1. amorphous SiO2 surface with an OH density of 4.1 nm⁻², reaction Ru(tmm)(CO)3 → Ru(tmm)(CO)2* + CO (Ru(tmm)(CO)3 = tricarbonyl(trimethylenemethane)ruthenium) at a full inhibitor layer of trimethoxy(propyl)silane (bound by Si(nPr)(OMe)3 + H* → SiC5H13O2* + CH4O; 2.8 per nm²), 1.45 nm² surface unit cell, gas-phase pressure of 10 Pa: transition-state theory on HSE06-D3(BJ)//r2SCAN+rVV10 (remark: not checked against measurements; a structure isn't fully relaxed; from a constrained structure, not a true saddle; one patch of a glass that a learned potential made; the slab has a lower form; with estimated vibrations) common logarithm of the forward reaction rate coefficient (per second, from the adsorbed state) at 250 °C -53.2
2. bare (110) face of tungsten, reaction MoO2Cl2 → MoO2Cl* + Cl* at a full inhibitor layer of 3-hexyne (bound by hexyne → C6H9* + ½ H2; 3.4 per nm²), 1.48 nm² surface unit cell, gas-phase pressure of 10 Pa: transition-state theory on rev-vdW-DF2//r2SCAN+rVV10 (remark: not checked against measurements; from a constrained structure, not a true saddle; the top may be a constrained point on the way into the layer; with estimated vibrations) common logarithm of the forward reaction rate coefficient (per second, from the adsorbed state) at 400 °C 7.0
3. pristine TiN(100), reaction HexSH → C6H13S* + H* (by S-H scission, with the H going to the surface's N; HexSH = hexanethiol), 1.16 nm² surface unit cell, gas-phase pressure of 10 Pa: transition-state theory on rev-vdW-DF2//r2SCAN+rVV10 (remark: this method missed its lab check on sticking probabilities; crowded by its periodic images) common logarithm of the forward reaction rate coefficient (per second, from the adsorbed state) at 250 °C 11.1
4. amorphous Al2O3 surface with an OH density of 7.2 nm⁻², reaction [C6H5O]* + MoO2Cl2 → Cl* + [C6H5O]MoO2Cl at a full inhibitor layer of phenol (bound by phenol + OH* → C6H5O* + H2O; 3.6 per nm²), less one molecule per cell,, 1.11 nm² surface unit cell, gas-phase pressure of 10 Pa: transition-state theory on rev-vdW-DF2//r2SCAN+rVV10 (remark: not checked against measurements; from a constrained structure, not a true saddle; one patch of a glass that a learned potential made; the slab has a lower form; the top may be a constrained point on the way into the layer; with estimated vibrations) common logarithm of the forward reaction rate coefficient (per second, from the adsorbed state) at 400 °C 4.6
5. amorphous TiO2 surface with an OH density of 4.1 nm⁻², reaction AcOH → OAc* + H* (by O-H scission; AcOH = acetic acid), 1.46 nm² surface unit cell, gas-phase pressure of 10 Pa: transition-state theory on optB88-vdW//r2SCAN+rVV10 (remark: r2SCAN+rVV10 missed its lab check on sticking probabilities; one patch of a glass that a learned potential made; with estimated vibrations) common logarithm of the forward reaction rate coefficient (per second, from the adsorbed state) at 250 °C 10.7
6. amorphous Si3N4 with 4.3 NH2 and 4.3 NH per nm², carrying the product of Ru(chd)(CO)3 → Ru(chd)(CO)2* + CO, reaction Ru(chd)(CO)2* + H2 → RuH(CO)2(chd·H)* (and then RuC8H10O2 leaves to the gas), 1.16 nm² surface unit cell, gas-phase pressure of 10 Pa: transition-state theory on HSE06-D3(BJ)//r2SCAN+rVV10 (remark: not checked against measurements; its edge-sharing tetrahedra may be unusually reactive; one patch of a glass that a learned potential made; the slab has a lower form) common logarithm of the forward reaction rate coefficient (per second, from the adsorbed state) at 250 °C 3.8
7. amorphous HfO2 surface with an OH density of 6.7 nm⁻², reaction Si(nPr)(OMe)3 → Si(nPr)(OMe)2* + OMe* (with further changes of bonds; Si(nPr)(OMe)3 = trimethoxy(propyl)silane), 1.19 nm² surface unit cell, gas-phase pressure of 10 Pa: transition-state theory on HSE06-D3(BJ)//r2SCAN+rVV10 (remark: r2SCAN+rVV10 missed its lab check on sticking probabilities; a lower path may exist; one patch of a glass that a learned potential made; with estimated vibrations) common logarithm of the forward reaction rate coefficient (per second, from the adsorbed state) at 250 °C 2.3
8. amorphous Ta2O5 surface with an OH density of 4.7 nm⁻², reaction Ru(tmm)(CO)3 → Ru(tmm)(CO)2* + CO (Ru(tmm)(CO)3 = tricarbonyl(trimethylenemethane)ruthenium) at a full inhibitor layer of aniline (bound by aniline + OH* → C6H6N* + H2O; 3.9 per nm²), 1.27 nm² surface unit cell, gas-phase pressure of 10 Pa: transition-state theory on rev-vdW-DF2//r2SCAN+rVV10 (remark: not checked against measurements; from a constrained structure, not a true saddle; one patch of a glass that a learned potential made; the slab has a lower form; with estimated vibrations) common logarithm of the forward reaction rate coefficient (per second, from the adsorbed state) at 250 °C -28.1
9. bare Ru(0001), reaction [CHO2]* + Hf(NMe2)4 → NMe2* + [CHO2]Hf(NMe2)3* (Hf(NMe2)4 = tetrakis(dimethylamido)hafnium) at a full inhibitor layer of HCOOH (bound by HCOOH → CHO2* + ½ H2; 7.6 per nm²), less one molecule per cell,, 1.57 nm² cell, gas at 10 Pa: transition-state theory on rev-vdW-DF2//r2SCAN+rVV10 (remark: not checked against measurements; from a constrained structure, not a true saddle; with estimated vibrations) common logarithm of the forward reaction rate coefficient (per second, from the adsorbed state) at 250 °C -5.7
10. bare (110) face of molybdenum, reaction [C2H5O]* + MoO2Cl2 → Cl* + [C2H5O]MoO2Cl* at a full inhibitor layer of ethanol (bound by EtOH → C2H5O* + ½ H2; 5.9 per nm²), 1.54 nm² surface unit cell, gas-phase pressure of 10 Pa: transition-state theory on optB88-vdW//r2SCAN+rVV10 (remark: not checked against measurements; from a constrained structure, not a true saddle; the adsorbed precursor is ionized, so this holds only at about one per cell; the top may be a constrained point on the way into the layer; with estimated vibrations) common logarithm of the forward reaction rate coefficient (per second, from the adsorbed state) at 400 °C 7.5